DFT results

LaGaAl3 [I4mm, tetragonal], neutral La antisite on the Al site (4-fold site), 45-atom supercell, elemental reference states
functional: DFT (PBEsol)
formation energy: 1.69 eV

La3Ni8Sn [Cm], neutral Ni vacancy (site 1 of 4), 36-atom cell, from the pure elements
functional: PET-OMat-S (machine-learned potential)
formation energy: -0.09 eV

MgTl2SnTe4 [I-42m], neutral Sn interstitial, 32-atom cell, from the pure elements
functional: DFT (r2SCAN)
remark: doubtful
formation energy: 2.12 eV

YNb2Pd9 [I4/mmm, tetragonal], neutral vacancy on the Pd sublattice (site 3 of 4), 24-atom supercell, elemental reference states
functional: AM05
remark: doubtful: it includes the strain energy of another functional's geometry
formation energy: 2.40 eV

MgSc2GeO6 [R3], neutral Mg-on-Sc antisite (site 1 of 2), 40-atom cell, from the pure elements
functional: MACE-MPA-0 (machine-learned potential)
formation energy: 3.40 eV

TiSn3S5Se3 [P1, triclinic], neutral vacancy on the S sublattice (site 3 of 5), 24-atom supercell, elemental reference states
functional: r2SCAN+D3(BJ)
formation energy: 1.96 eV

ordered Hf0.5Zr0.5SSe [P21/m, monoclinic], neutral Se antisite on the Hf site, 24-atom supercell, elemental reference states
functional: LAK
remark: doubtful: it includes the strain energy of another functional's geometry
formation energy: 6.16 eV

Ti2VMo5 [I4/mmm, tetragonal], neutral Ti antisite on the Mo site (next to 8 Mo), 32-atom supercell, elemental reference states
functional: optB88-vdW
remark: doubtful: it includes the strain energy of another functional's geometry
formation energy: 0.25 eV

Zr5Ru6Al [Immm], neutral Zr vacancy (site 3 of 3), 24-atom cell, from the pure elements
functional: MS0
remark: doubtful: it includes the strain energy of another functional's geometry
formation energy: 5.19 eV

ordered Mg0.25Hg0.75Te [Pmn21, orthorhombic], neutral vacancy on the Te sublattice (site 3 of 3), 32-atom supercell, elemental reference states
functional: PET-OMat-S (machine-learned potential)
formation energy: 1.29 eV

ScGaAl6N8 [Pm], neutral Al vacancy (site 1 of 6), 32-atom cell, from the pure elements
functional: SevenNet-l3i5+D3(BJ) (machine-learned potential)
remark: doubtful: the cell, or its vacuum, may be too small for this result
formation energy: 8.47 eV

Y3NiAl3Ge2 [P31m, trigonal], neutral vacancy on the Y sublattice, 27-atom supercell, elemental reference states
functional: AM05
remark: doubtful: it includes the strain energy of another functional's geometry
formation energy: 3.37 eV